With HSE06@PBE, we obtain for beta-SiC a calculated E_gap of 2.3 eV. As measured, it has a band gap of 2.3 eV (3C, indirect). With PET-OMat-S (machine-learned potential), we obtain for InGaAlAs3 in P3m1, No. 156 an average volume per atom of 26 Å3/atom. With AM05, we obtain for a (100) film of TiAl4 (about 11 Å thick ({210} on the underlying cubic axes), with Ga for the outermost Al) a work function Φ of 4.2 eV. With PBE, we obtain for CaGa2(10-10) surface in P63/mmc, No. 194 (11.7 Å film) (remark: doubtful: the cells may differ in a second way, such as a distortion that only some of them made, so their differences needn't come from the stated change) a N(E) within ~0.2 eV of E_F of 0.649 states/eV per atom. Calculations on InGaN2(010) surface in Pmc21, No. 26 (17.7 Å film) with LDA (remark: doubtful: it includes the strain energy of another functional's geometry) yield a surface energy per unit area of 1.6 J m⁻². With PET-OMAD-S+D3(BJ) (machine-learned potential), we obtain for W2MoS3Se3 in Cm, No. 8 a G_Hill of 48.64 GPa, a Hill-averaged Young's modulus of 119.8 GPa and a Hill-averaged Poisson ratio of 0.231. With PBEsol, we obtain for NiZnSn2(10-10) surface in P-3m1, No. 164 (10.8 Å film) a ⟨d_NN⟩ of 2.527 Å, a film thickness measured between the outermost atomic centers of 9.280 Å and a closest atom–atom distance of 2.489 Å. Calculations on BiNbO4 in I41/amd, No. 141 with WC yield a directionally averaged hole effective mass (harmonic mean) of 0.630 m₀.